Simulation summary

crystal	symmetry	functional	minimum optical phonon frequency ω_min at the Γ point (imaginary modes negative) [cm-1]
RuPt4Pd	P4/mmm	PBEsol	62.32
CaPd2PAs	I4mm	PBEsol	79.88
ordered Sn0.2Ge0.8Se0.4Te0.6	R3m	PBEsol	25.80
Ca2PtO4	Pbam	PBEsol	95.36